DFT results

[sX-LDA] WGeO₄ (Pnna), +1% (001) biaxial strain: calculated bandgap energy = 1.58 eV